Calculated properties

Within HSE06 on r2SCAN geometries, an O atom (bonded to 3 In; 2.75 Å from the defect) at an O vacancy holding two H (charge 0; as two H on metals; the missing O was bonded to 2 In and 1 Ga; nearest metals Ga at 1.9 Å, In at 2.0 Å, In at 2.1 Å, In at 3.4 Å and In at 3.8 Å) in a-InGaO (In:Ga = 2:1) (remark: such values missed their lab check; a learned potential made the glass; the structure isn't a minimum in HSE06; includes a lasting rearrangement of the glass) is found to have a ¹⁷O QCC (C_Q) of 4.05 MHz.
The point defect Mn_Ge in Ge-I (neutral charge state, spin moment 3 μB, defect density 1×10²⁰ cm⁻³, within the RTA at 300 K) was studied in PBEsol (partly with r2SCAN force constants) + T-matrix and Boltzmann transport (remark: the same calculation in r2SCAN missed its lab check; leaves out scattering by the defect's spin or reorientation; from a small supercell, whose images affect the defect strongly; the host's gap nearly or wholly closes in this functional), where its frequency below which phonons contribute 50% of κL equals 0.95 THz and its phonon MFP Λ at κ_cum/κL = 50% equals 270 nm.
An O atom (of a hydroxyl; neighbours Ga at 2.24 Å (which has 6 O), In at 2.26 Å (5 O), In at 2.28 Å (6 O); H at 0.969 Å; 0.97 Å from the defect) at interstitial H (charge -1; as a hydroxyl; nearest metals Ga at 2.4 Å, In at 2.6 Å, In at 2.7 Å, In at 2.8 Å and In at 2.9 Å) in a-InGaO (In:Ga = 3:1) was studied in DFT (r2SCAN) (remark: such values missed their lab check; a learned potential made the glass; metals trap two of the electrons, and in HSE06 such forms are almost never as stable as charge +1; includes a lasting rearrangement of the glass), where its ¹⁷O QCC (C_Q) equals -6.62 MHz and its quadrupolar asymmetry equals 0.31.
A Si dangling bond (backed by three Si) with N in place of the Si (charge 0; 1.8 Å into the Si from the interface; nearest its centre are N at 0.0 Å, Si at 1.8 Å and Si at 1.8 Å) in a stack of nitrided SiO2 on Si(001) was studied in PBEsol on HSE06 geometries (remark: atoms' shifts narrowly missed their lab check; one small model of the interface), where its initial-state contribution to the defect-induced Si 2p binding-energy shift ΔEB, averaged over 2 atoms at a distance of 3.4 Å from the defect center equals 0.01 eV, its defect-induced Si 2p BE shift without final-state effects (one atom 3.7 Å from the defect center, lower signed value of the 2 site types there) equals -0.02 eV, its defect-induced Si 2p BE shift without final-state effects (one atom 3.7 Å from the defect center, higher signed value of the 2 site types there) equals 0.05 eV, its initial-state contribution to the defect-induced Si 2p binding-energy shift ΔEB, averaged over 2 atoms at a distance of 3.8 Å from the defect center equals 0.17 eV, its defect-induced initial-state O 1s core-level shift for one atom 3.8 Å from the defect center equals -0.01 eV and its defect-induced initial-state Si 2p core-level shift for one atom 3.9 Å from the defect center equals 0.18 eV.